{"compound": "one-layer AlGaSeTe₂ sheet isostructural with α-In₂Se₃, atomic layers Te-Al-Se-Ga-Te counted from the bottom", "system": "the polar form is the one with its fourfold metal below, lowest form kept from a search in a 2×2 cell, on the polar form's lattice, space group Cm", "method": "r2SCAN+rVV10", "remark": "not checked against measurements; the gap closes away from the polar form, so it's sensitive to the k-mesh; the polar form is unstable; only roughly relaxed, and may have returned to the polar or another known form", "energy measured from that of the polar configuration [meV per 5-atom cell]": -178.00}
{"compound": "an α-In2Se3-type monolayer of Ga2SeTe2 (Se-Ga-Te-Ga-Te from the bottom)", "system": "the polar form is the one with its fourfold metal below, in a form that is polar, but stacked as AbBaC, on the polar form's lattice", "method": "r2SCAN+rVV10", "remark": "not checked against measurements; rough, as the gap is nearly or fully closed; the gap closes away from the polar form, so it's sensitive to the k-mesh; the polar form is unstable", "energy measured from that of the polar configuration [meV per 5-atom cell]": 1.55}